Calculated properties

We ran r²SCAN on CoAlSi (space group P2₁/m) and found that its ΔH_f is -0.36 eV per atom.
When Y2Pd4ZnAl3 (space group P-4m2) is calculated with r²SCAN, the ΔH_f is -0.83 eV per atom.